DFT results

Calculations on tetragonal CuMn3Pd12 (P4/mmm, No. 123) with r2SCAN meta-GGA yield an electrons per atom (filled shells, Mn 3d) of 5.4, a band centre from the Fermi level (filled shells, Mn 3d) of -2.92 eV, an electrons per atom (filled shells, Pd 4d) of 9.4, a band centre from the Fermi level (filled shells, Pd 4d) of -2.69 eV, an electrons per atom (filled shells, Cu 3d) of 9.8 and a band centre from the Fermi level (filled shells, Cu 3d) of -2.10 eV.
With r²SCAN+rVV10, we obtain for trigonal Br6KNaTc (P-31c, No. 163) an electrons per atom (filled shells, K 3p) of 6.0, a band centre from the valence band top (filled shells, K 3p) of -12.05 eV, an electrons per atom (filled shells, Tc 4d) of 5.3, a band centre from the valence band top (filled shells, Tc 4d) of -2.59 eV, an electrons per atom (filled shells, Br 4p) of 5.4 and a band centre from the valence band top (filled shells, Br 4p) of -1.49 eV.
With r²SCAN+rVV10, we obtain for monoclinic AgTa2Te4 (Pm, No. 6) an electrons per atom (filled shells, Ag 4d) of 9.9, a band centre from the Fermi level (filled shells, Ag 4d) of -4.31 eV, an electrons per atom (filled shells, Ta 5d) of 4.1, a band centre from the Fermi level (filled shells, Ta 5d) of -2.24 eV, an electrons per atom (filled shells, Te 5s) of 1.8 and a band centre from the Fermi level (filled shells, Te 5s) of -11.47 eV.
Calculations on orthorhombic Ag5CuLa6 (Cmmm, No. 65) with r2SCAN meta-GGA yield an electrons per atom (filled shells, La 5d) of 2.3, a band centre from the Fermi level (filled shells, La 5d) of -1.73 eV, an electrons per atom (filled shells, La 4f) of 0.2, a band centre from the Fermi level (filled shells, La 4f) of -1.45 eV, an electrons per atom (filled shells, Cu 3d) of 9.7 and a band centre from the Fermi level (filled shells, Cu 3d) of -2.95 eV.
Calculations on orthorhombic Ba3Te4Y (Cmmm, No. 65) with r²SCAN+rVV10 yield an electrons per atom (filled shells, Ba 5p) of 6.0, a band centre from the Fermi level (filled shells, Ba 5p) of -14.63 eV, an electrons per atom (filled shells, Y 4d) of 2.0, an electrons per atom (filled shells, Te 5s) of 1.8, a band centre from the Fermi level (filled shells, Te 5s) of -11.82 eV and an electrons per atom (filled shells, Te 5p) of 5.2.
With r2SCAN meta-GGA, we obtain for tetragonal Ga2K2Sn (I4/mmm, No. 139) an electrons per atom (filled shells, K 3p) of 6.0, a band centre from the Fermi level (filled shells, K 3p) of -16.11 eV, an electrons per atom (filled shells, Ga 4s) of 1.1, a band centre from the Fermi level (filled shells, Ga 4s) of -6.93 eV, an electrons per atom (filled shells, Ga 4p) of 2.2 and a band centre from the Fermi level (filled shells, Ga 4p) of -3.68 eV.
With r²SCAN+rVV10, we obtain for trigonal As2SbY3 (P-3m1, No. 164) an electrons per atom (filled shells, Y 4d) of 1.9, an electrons per atom (filled shells, Sb 5s) of 1.5, a band centre from the Fermi level (filled shells, Sb 5s) of -8.98 eV, an electrons per atom (filled shells, Sb 5p) of 3.9, a band centre from the Fermi level (filled shells, Sb 5p) of -2.06 eV and an electrons per atom (filled shells, As 4s) of 1.5.
With r²SCAN+rVV10, we obtain for orthorhombic Ba5In2P6 (Pbam, No. 55) an electrons per atom (filled shells, Ba 5p) of 6.0, a band centre from the valence band top (filled shells, Ba 5p) of -13.31 eV, an electrons per atom (filled shells, In 5s) of 1.1, a band centre from the valence band top (filled shells, In 5s) of -6.27 eV, an electrons per atom (filled shells, In 5p) of 1.9 and an electrons per atom (filled shells, P 3p) of 4.4.
With r²SCAN+rVV10, we obtain for monoclinic LiRb3Se6U2 (C2/m, No. 12) an electrons per atom (filled shells, Rb 4p) of 6.0, a band centre from the Fermi level (filled shells, Rb 4p) of -11.72 eV, an electrons per atom (filled shells, U 6d) of 2.4, an electrons per atom (filled shells, U 5f) of 2.9, a band centre from the Fermi level (filled shells, U 5f) of -1.05 eV and an electrons per atom (filled shells, Se 4p) of 4.7.
With r2SCAN meta-GGA, we obtain for tetragonal CoNi2 (I4/mmm, No. 139) an electrons per atom (filled shells, Co 3d) of 7.7, a band centre from the Fermi level (filled shells, Co 3d) of -2.99 eV, an electrons per atom (filled shells, Ni 3d) of 8.8 and a band centre from the Fermi level (filled shells, Ni 3d) of -2.35 eV.
With r2SCAN meta-GGA, we obtain for orthorhombic AlAuMg (Pnma, No. 62) an electrons per atom (filled shells, Au 5d) of 9.7, a band centre from the Fermi level (filled shells, Au 5d) of -5.80 eV, an electrons per atom (filled shells, Al 3p) of 2.8 and a band centre from the Fermi level (filled shells, Al 3p) of -3.61 eV.
With r²SCAN+U, we obtain for Ag2CuF4 (Cmmm) an electrons per atom (filled shells, Ag 4d) of 9.9, a band centre from the valence band top (filled shells, Ag 4d) of -1.37 eV, an electrons per atom (filled shells, Cu 3d) of 9.1, a band centre from the valence band top (filled shells, Cu 3d) of -4.08 eV, an electrons per atom (filled shells, F 2p) of 5.7 and a band centre from the valence band top (filled shells, F 2p) of -4.32 eV.
With r2SCAN meta-GGA, we obtain for trigonal Co2N (P-31m, No. 162) an electrons per atom (filled shells, Co 3d) of 7.7, a band centre from the Fermi level (filled shells, Co 3d) of -2.32 eV, an electrons per atom (filled shells, N 2p) of 4.2 and a band centre from the Fermi level (filled shells, N 2p) of -7.17 eV.
With r2SCAN meta-GGA, we obtain for hexagonal Cu6GeZn (P-6m2, No. 187) an electrons per atom (filled shells, Cu 3d) of 9.8, a band centre from the Fermi level (filled shells, Cu 3d) of -3.39 eV, an electrons per atom (filled shells, Zn 3d) of 10, a band centre from the Fermi level (filled shells, Zn 3d) of -7.77 eV, an electrons per atom (filled shells, Ge 4s) of 1.6 and a band centre from the Fermi level (filled shells, Ge 4s) of -9.41 eV.
Calculations on orthorhombic AsNiS (Pmn21, No. 31) with r2SCAN meta-GGA yield an electrons per atom (filled shells, S 3p) of 4.5 and a band centre from the Fermi level (filled shells, S 3p) of -4.72 eV.
With r2SCAN meta-GGA, we obtain for KTl2Sc3F12 (R-3m) an electrons per atom (filled shells, K 3p) of 6.0, a band centre from the valence band top (filled shells, K 3p) of -10.51 eV, an electrons per atom (filled shells, Tl 6s) of 1.9, a band centre from the valence band top (filled shells, Tl 6s) of -1.40 eV, an electrons per atom (filled shells, Tl 6p) of 0.4 and a band centre from the valence band top (filled shells, Tl 6p) of -2.16 eV.
Calculations on Mn2NiPtN (P4/mmm) with r2SCAN meta-GGA yield an electrons per atom (filled shells, N 2p) of 4.4 and a band centre from the Fermi level (filled shells, N 2p) of -6.09 eV.
With r2SCAN meta-GGA, we obtain for tetragonal GaLaNiPRh (P4/nmm, No. 129) an electrons per atom (filled shells, La 5d) of 2.2, a band centre from the Fermi level (filled shells, La 5d) of -2.94 eV, an electrons per atom (filled shells, La 4f) of 0.2, a band centre from the Fermi level (filled shells, La 4f) of -1.99 eV, an electrons per atom (filled shells, Ni 3d) of 8.9 and a band centre from the Fermi level (filled shells, Ni 3d) of -1.91 eV.
Calculations on orthorhombic Br3CdH4N (Pnma, No. 62) with r²SCAN+rVV10 yield an electrons per atom (filled shells, N 2p) of 4.2, a band centre from the valence band top (filled shells, N 2p) of -8.02 eV, an electrons per atom (filled shells, H 1s) of 0.5, a band centre from the valence band top (filled shells, H 1s) of -8.02 eV, an electrons per atom (filled shells, Cd 4d) of 10 and a band centre from the valence band top (filled shells, Cd 4d) of -6.99 eV.
With r²SCAN+U+rVV10, we obtain for monoclinic Br8MnPb2Sn (P2/m, No. 10) an electrons per atom (filled shells, Pb 6s) of 2.0, a band centre from the valence band top (filled shells, Pb 6s) of -7.07 eV, an electrons per atom (filled shells, Pb 6p) of 1.4, an electrons per atom (filled shells, Mn 3d) of 5.2, a band centre from the valence band top (filled shells, Mn 3d) of -3.85 eV and an electrons per atom (filled shells, Sn 5s) of 2.0.
Calculations on cubic CoHfMnZr (F-43m, No. 216) with r2SCAN meta-GGA yield an electrons per atom (filled shells, Co 3d) of 7.8 and a band centre from the Fermi level (filled shells, Co 3d) of -2.26 eV.
With r²SCAN+rVV10, we obtain for RbK2LiI4 (Cmcm) an electrons per atom (filled shells, Rb 4p) of 6.0, a band centre from the valence band top (filled shells, Rb 4p) of -9.89 eV, an electrons per atom (filled shells, K 3p) of 6.0, a band centre from the valence band top (filled shells, K 3p) of -12.33 eV, an electrons per atom (filled shells, I 5p) of 5.7 and a band centre from the valence band top (filled shells, I 5p) of -0.85 eV.
With r2SCAN meta-GGA, we obtain for tetragonal Al3Rh4Ti (P4/mmm, No. 123) an electrons per atom (filled shells, Ti 3d) of 2.7, a band centre from the Fermi level (filled shells, Ti 3d) of -3.38 eV, an electrons per atom (filled shells, Rh 4d) of 8.4, a band centre from the Fermi level (filled shells, Rh 4d) of -3.69 eV, an electrons per atom (filled shells, Al 3p) of 2.1 and a band centre from the Fermi level (filled shells, Al 3p) of -4.61 eV.
Calculations on triclinic C5H6N2O2S (P-1, No. 2) with r²SCAN+rVV10 yield an electrons per atom (filled shells, N 2p) of 3.4, a band centre from the valence band top (filled shells, N 2p) of -6.12 eV, an electrons per atom (filled shells, S 3p) of 4.3 and a band centre from the valence band top (filled shells, S 3p) of -1.45 eV.